DFT results

[PBEsol] InAgLaSr in F-43m, no. 216: single-crystal elastic constant C44 = 27.11 GPa, polycrystalline Poisson's ratio ν (Hill average) = 0.320, speed of sound (longitudinal, polycrystalline) = 3.273 km/s, polycrystalline shear wave velocity = 1.684 km/s, Debye characteristic temperature from elastic data = 182.6 K
[PET-MAD-S 1.6+D3(BJ) (machine-learned potential)] Cu2SrTe2 in I4/mmm, no. 139, +2.4% uniaxial strain along [100], other dimensions held (remark: without LO-TO splitting): highest Γ-point phonon frequency = 146 cm⁻¹
[HSE06] Li2RbCsSe2 in P4mm, no. 99, on the lattice of CsKLi2Se2: calculated band gap = 3.42 eV
[HSE06] K3RbF4 in Cmmm: calculated band gap = 7.99 eV
[vdW-DF3-opt2] Au2AgTeSe3I in Cm, no. 8, +3% uniaxial strain along [001] (remark: doubtful: it relaxed to a cell whose proportions differ from the given one's by over 8%): volume per atom = 27.6 Å³/atom
[LDA] Ir6Hf3InMg2 in Immm, no. 71 (remark: doubtful: it includes the strain energy of another functional's geometry): enthalpy of formation = -0.77 eV/atom
[DD-RSH-CAM] CBrN in Pmmn: calculated minimum direct band gap = 8.886 eV
[HSE06] La3SbTe2 in Immm, no. 71: softest optical mode frequency at q = 0 (negative if unstable) = 52.63 cm⁻¹